TiSe [P63/mmc] by optB86b-vdW → average DOS within approximately ±0.2 eV of the Fermi level 0.627 states/eV per atom, ⟨v_F⟩ 2.523 10⁵ m/s
Te₂AsPCl₂ [#6] by PBEsol+D3 → V/N 25 Å3/atom
Fr₂Mn₂BrCl₅ [#38], uniaxial strain ∥ [100]: +2.4%, transverse dimensions constant by DFT-r2SCAN (remark: not the ground state) → net spin moment 1.0 μB per atom
In₂Al₂PAs₃ [#160] by HISS → V/N 25 Å3/atom
Sc₃In₃AlN₇ [#160] by DFT-HSE06 (remark: doubtful: the step to a band edge, which was taken from another method's bands, may not hold here) → calculated lowest direct band-gap energy E_dir 2.282 eV
Al3NAs2 [P3m1] by DFT-HSE06 → V/N 18 Å3/atom
NaTlInNbTe₄ [#23] by PBE0 → calculated bandgap energy 2.2 eV
Sr₂Cr₃As₂O₂ [#119], ε_biax = -3% in the (001) plane, all other strains zero by DFT-PBEsol → wavenumber of the lowest-lying optical phonon at the Brillouin zone centre (negative if imaginary) -55.02 cm-1
Mg₂CdZnSe₄ [#25] by GW (G₀W₀@HSE06) → calculated bandgap energy 3.2 eV
PdPt₃S₄ [#12] by PET-MAD-S 1.6 (machine-learned potential) → V/N 17 Å3/atom
Ir₂Cu₂Ni [#12] by DFT-HSE06 → formation energy 0.1 eV/atom
calcium titanate-type MgAl₂O₄, +1% strain applied along the [001] axis by GW (G₀W₀@r²SCAN) → calculated lowest direct band-gap energy E_dir 8.205 eV